DFT results

- O₄SiSn (No. 4), (001) in-plane biaxial strain of +2%: MACE-MPA-0+D3(BJ) (machine-learned potential) energy relative to the unstrained structure 1.645 meV atom⁻¹, average in-plane stress (tensile positive) 0.759 GPa